Calculated properties

We ran LAK on r²SCAN geometries on an O atom (bonded to 4 In; 2.95 Å from the defect) at an O vacancy with one H 3.1 Å away (charge -1; as H on metal; the missing O was bonded to 3 In; the metals nearest to the vacant site are In at 1.5 Å, In at 2.1 Å, In at 2.4 Å, Zn at 2.4 Å and In at 3.6 Å) in amorphous ternary oxide containing indium and zinc in a mole ratio of 2 to 1 (remark: such values missed their lab check; a learned potential made the glass; it may ionize in a larger cell; metals trap two of the electrons, and in HSE06 such forms are almost never as stable as charge +1; includes a lasting rearrangement of the glass) and found that its quadrupole coupling C_Q of ¹⁷O is -1.97 MHz.

When an O atom (bonded to 1 In and 3 Zn; 3.10 Å from the defect) at an O vacancy (charge 0; the missing O was bonded to 1 In and 3 Zn; nearest metals Zn at 1.7 Å, Zn at 1.8 Å, In at 2.2 Å, Zn at 2.7 Å and In at 3.0 Å) in amorphous ternary oxide containing indium and zinc in a mole ratio of 1 to 2 is calculated with r²SCAN (remark: such values missed their lab check; a learned potential made the glass; it may ionize in a larger cell; includes a lasting rearrangement of the glass), the quadrupole coupling C_Q of ¹⁷O is 2.57 MHz and the field-gradient asymmetry η is 0.52.

We ran HSE06 on r²SCAN geometries on an O atom (of a hydroxyl; neighbours Ga at 1.89 Å (which has 4 O), In at 2.35 Å (6 O), Zn at 2.38 Å (5 O); H at 0.970 Å; 0.97 Å from the defect) at interstitial H (charge +1; as a hydroxyl; nearest metals Ga at 2.4 Å, In at 2.7 Å, Ga at 3.0 Å, Zn at 3.1 Å and Ga at 3.4 Å) in amorphous In-Ga-Zn oxide (In:Ga:Zn = 1:4:1) (remark: such values missed their lab check; a learned potential made the glass; the sign means little, as η is near 1) and found that its quadrupole coupling C_Q of ¹⁷O is -6.34 MHz and its field-gradient asymmetry η is 0.94.

We ran LAK on r²SCAN geometries on an O atom (bonded to 3 In and 1 Zn at 2.04 to 2.31 Å) in amorphous multicomponent oxide with In, Ga and Zn cations in a mole ratio of 5:1:6 (defect-free, quenched sample 6) (remark: such values missed their lab check; a learned potential made the glass) and found that its quadrupole coupling C_Q of ¹⁷O is 2.63 MHz.

When an O atom (bonded to 1 In and 3 Zn; 3.83 Å from the defect) at interstitial H (charge +1; as a hydroxyl; nearest metals Zn at 2.3 Å, Zn at 2.4 Å, Ga at 2.5 Å, Zn at 2.6 Å and Ga at 2.7 Å) in amorphous multicomponent oxide with In, Ga and Zn cations in a mole ratio of 1:3:6 is calculated with r²SCAN (remark: such values missed their lab check; a learned potential made the glass; the sign means little, as η is near 1), the quadrupole coupling C_Q of ¹⁷O is -2.89 MHz and the field-gradient asymmetry η is 0.90.

We ran LAK on r²SCAN geometries on an O atom (bonded to 1 In, 1 Ga and 1 Zn; 2.76 Å from the defect) at an O vacancy holding one H (charge -1; as H on metal; the missing O was bonded to 1 In, 1 Ga and 1 Zn; nearest metals Zn at 1.5 Å, Ga at 1.8 Å, In at 2.0 Å, Ga at 2.7 Å and Zn at 3.5 Å) in amorphous multicomponent oxide with In, Ga and Zn cations in a mole ratio of 2:1:1 (remark: such values missed their lab check; a learned potential made the glass; the structure isn't a minimum in HSE06; it may ionize in a larger cell; metals trap two of the electrons, and in HSE06 such forms are almost never as stable as charge +1) and found that its quadrupole coupling C_Q of ¹⁷O is 3.64 MHz.

We ran LAK on r²SCAN geometries on an O atom (neighbours Ga at 1.81 Å (which has 4 O), Ga at 1.91 Å (4 O), Ga at 2.01 Å (6 O); 3.63 Å from the defect) at an O vacancy (charge 0; the missing O was bonded to 3 Ga; nearest metals Ga at 1.4 Å, Ga at 1.8 Å, Ga at 2.2 Å, Ga at 3.4 Å and Ga at 3.4 Å) in amorphous In-Ga oxide (In:Ga = 1:5) (remark: such values missed their lab check; a learned potential made the glass) and found that its quadrupole coupling C_Q of ¹⁷O is 5.22 MHz and its field-gradient asymmetry η is 0.55.

When an O atom (bonded to 2 In and 2 Zn; 3.28 Å from the defect) at an O vacancy with one H 4.1 Å away (charge -1; as H on metal; the missing O was bonded to 1 In and 3 Zn; the metals nearest to the vacant site are In at 1.4 Å, Zn at 1.8 Å, Zn at 2.1 Å, Zn at 2.7 Å and Zn at 3.3 Å) in amorphous ternary oxide containing indium and zinc in a mole ratio of 1 to 3 is calculated with r²SCAN (remark: such values missed their lab check; a learned potential made the glass; it may ionize in a larger cell; metals trap two of the electrons, and in HSE06 such forms are almost never as stable as charge +1; the sign means little, as η is near 1), the quadrupole coupling C_Q of ¹⁷O is 2.45 MHz and the field-gradient asymmetry η is 0.98.

When an O atom (bonded to 2 Ga; to 3 Ga without the defect; 3.03 Å from the defect) at interstitial H (charge -1; as H on metal; nearest metals Ga at 1.5 Å, Ga at 2.4 Å, Ga at 2.8 Å, Ga at 3.1 Å and Ga at 3.3 Å) in amorphous multicomponent oxide with In, Ga and Zn cations in a mole ratio of 2:3:1 is calculated with LAK on r²SCAN geometries (remark: such values missed their lab check; a learned potential made the glass; usually not the lowest form at this charge; includes a lasting rearrangement of the glass), the quadrupole coupling C_Q of ¹⁷O is -4.39 MHz.

We ran HSE06 on r²SCAN geometries on an O atom (bonded to 2 In and 1 Ga; 2.75 Å from the defect) at an O vacancy (charge 0; the missing O was bonded to 2 In, 1 Ga and 1 Zn; nearest metals In at 1.4 Å, Ga at 1.7 Å, In at 2.5 Å, Zn at 2.6 Å and In at 3.5 Å) in amorphous multicomponent oxide with In, Ga and Zn cations in a mole ratio of 10:1:1 (remark: such values missed their lab check; a learned potential made the glass) and found that its quadrupole coupling C_Q of ¹⁷O is 4.73 MHz.

We ran r²SCAN with semicore states on an O atom (bonded to 2 In and 1 Zn at 2.00 to 2.12 Å) in amorphous multicomponent oxide with In, Ga and Zn cations in a mole ratio of 3:2:1 (defect-free, quenched sample 7) (remark: such values missed their lab check; a learned potential made the glass; the sign means little, as η is near 1) and found that its quadrupole coupling C_Q of ¹⁷O is -3.74 MHz.

When an O atom (bonded to 3 In and 1 Ga at 1.85 to 2.42 Å) in amorphous ternary oxide containing indium and gallium in a mole ratio of 1 to 1 (defect-free, quenched sample 5) is calculated with r²SCAN with semicore states (remark: such values missed their lab check; a learned potential made the glass), the quadrupole coupling C_Q of ¹⁷O is -2.18 MHz.

When an O atom (bonded to 1 In and 2 Ga at 1.82 to 2.16 Å) in amorphous ternary oxide containing indium and gallium in a mole ratio of 2 to 1 (defect-free, quenched sample 5) is calculated with LAK on r²SCAN geometries (remark: such values missed their lab check; a learned potential made the glass), the quadrupole coupling C_Q of ¹⁷O is 5.27 MHz.

When an O atom (bonded to 2 Ga and 1 Zn; 3.23 Å from the defect) at an O vacancy holding one H (charge -1; as H on metal; the missing O was bonded to 2 Ga and 1 Zn; nearest metals Ga at 1.9 Å, Zn at 2.1 Å, Ga at 2.6 Å, Zn at 3.0 Å and Zn at 3.1 Å) in amorphous Ga-Zn oxide (Ga:Zn = 1:1) is calculated with r²SCAN (remark: such values missed their lab check; a learned potential made the glass; metals trap two of the electrons), the quadrupole coupling C_Q of ¹⁷O is 4.57 MHz and the field-gradient asymmetry η is 0.59.

We ran r²SCAN with semicore states on an O atom (bonded to 2 In and 2 Ga at 1.85 to 2.36 Å) in amorphous In-Ga-Zn oxide (In:Ga:Zn = 1:2:1) (defect-free, quenched sample 5) (remark: such values missed their lab check; a learned potential made the glass) and found that its quadrupole coupling C_Q of ¹⁷O is -2.10 MHz.

We ran HSE06 on r²SCAN geometries on an O atom (bonded to 2 In, 1 Ga and 1 Zn; 3.37 Å from the defect) at two interstitial H from a split H2 (charge 0; as one H on metal and a hydroxyl; the metals nearest to either H are Zn at 1.9 Å, In at 1.9 Å, Ga at 2.4 Å, In at 2.5 Å and Zn at 3.2 Å) in amorphous InGaZnO4 of low density (4.75 g/cm³) (remark: such values missed their lab check; a learned potential made the glass) and found that its quadrupole coupling C_Q of ¹⁷O is 2.02 MHz.

When an O atom (bonded to 1 In and 2 Zn; to 2 In and 2 Zn without the defect; 2.34 Å from the defect) at interstitial H (charge -1; as a hydroxyl; nearest metals Ga at 2.4 Å, Zn at 2.5 Å, In at 2.6 Å, Zn at 2.8 Å and Zn at 2.8 Å) in amorphous In-Ga-Zn oxide (In:Ga:Zn = 1:3:2) is calculated with HSE06 on r²SCAN geometries (remark: such values missed their lab check; a learned potential made the glass; metals trap two of the electrons, and in HSE06 such forms are almost never as stable as charge +1), the quadrupole coupling C_Q of ¹⁷O is 5.43 MHz.

We ran HSE06 on r²SCAN geometries on an O atom (bonded to 4 In; 3.35 Å from the defect) at an O vacancy holding one H (charge +1; as H on metal; the missing O was bonded to 3 In; nearest metals In at 2.1 Å, In at 2.2 Å, In at 2.2 Å, In at 3.0 Å and In at 3.5 Å) in amorphous multicomponent oxide with In, Ga and Zn cations in a mole ratio of 4:1:1 (remark: such values missed their lab check; a learned potential made the glass) and found that its quadrupole coupling C_Q of ¹⁷O is -3.42 MHz.

We ran r²SCAN on an O atom (bonded to 4 In; 2.87 Å from the defect) at an O vacancy (charge +2; the missing O was bonded to 4 In; nearest metals In at 2.1 Å, In at 2.3 Å, In at 2.6 Å, In at 2.7 Å and In at 3.3 Å) in amorphous In2O3 (remark: such values missed their lab check; a learned potential made the glass) and found that its quadrupole coupling C_Q of ¹⁷O is 2.66 MHz and its field-gradient asymmetry η is 0.76.

When an O atom (bonded to 1 In, 1 Ga and 2 Zn; to 1 In and 2 Zn without the defect; 3.21 Å from the defect) at interstitial H (charge +1; as a hydroxyl; nearest metals Zn at 2.4 Å, Zn at 2.5 Å, Zn at 2.5 Å, In at 2.6 Å and In at 3.0 Å) in amorphous In-Ga-Zn oxide (In:Ga:Zn = 2:1:2) is calculated with r²SCAN (remark: such values missed their lab check; a learned potential made the glass; includes a lasting rearrangement of the glass), the quadrupole coupling C_Q of ¹⁷O is 3.86 MHz and the field-gradient asymmetry η is 0.57.

When an O atom (bonded to 3 Ga; 3.87 Å from the defect) at interstitial H (charge +1; as a hydroxyl; nearest metals Ga at 2.4 Å, Zn at 2.5 Å, Zn at 2.6 Å, Ga at 2.8 Å and Ga at 3.1 Å) in amorphous ternary oxide containing gallium and zinc in a mole ratio of 2 to 1 is calculated with LAK on r²SCAN geometries (remark: such values missed their lab check; a learned potential made the glass), the quadrupole coupling C_Q of ¹⁷O is 5.90 MHz.

We ran r²SCAN on an O atom (bonded to 2 Ga and 1 Zn; 3.27 Å from the defect) at interstitial H (charge +1; as a hydroxyl; nearest metals Zn at 2.4 Å, Zn at 2.4 Å, Zn at 2.5 Å, Zn at 2.5 Å and Zn at 2.7 Å) in amorphous Ga-Zn oxide (Ga:Zn = 1:5) (remark: such values missed their lab check; a learned potential made the glass) and found that its quadrupole coupling C_Q of ¹⁷O is 4.59 MHz and its field-gradient asymmetry η is 0.73.

We ran HSE06 on r²SCAN geometries on an O atom (bonded to 3 In and 1 Zn; 3.56 Å from the defect) at interstitial H (charge -1; as a hydroxyl; nearest metals Zn at 2.5 Å, In at 2.6 Å, In at 2.6 Å, Ga at 2.6 Å and In at 2.9 Å) in amorphous multicomponent oxide with In, Ga and Zn cations in a mole ratio of 3:1:1 (remark: such values missed their lab check; a learned potential made the glass; metals trap two of the electrons, and in HSE06 such forms are almost never as stable as charge +1; includes a lasting rearrangement of the glass) and found that its quadrupole coupling C_Q of ¹⁷O is 1.96 MHz.

We ran r²SCAN on an O atom (bonded to 3 Ga; 2.37 Å from the defect) at interstitial H (charge -1; as H on metal; nearest metals Ga at 1.5 Å, Ga at 2.4 Å, Ga at 2.6 Å, Ga at 3.0 Å and Ga at 3.1 Å) in amorphous Ga-Zn oxide (Ga:Zn = 5:1) (remark: such values missed their lab check; a learned potential made the glass; usually not the lowest form at this charge) and found that its quadrupole coupling C_Q of ¹⁷O is 6.12 MHz and its field-gradient asymmetry η is 0.40.